## orthorhombic As2S3 [Pnma]
GW (G0W0@r2SCAN) results
calculated energy band gap: 1.76 eV
measured: As2S3 (monoclinic, P21/c): band gap 2.5 eV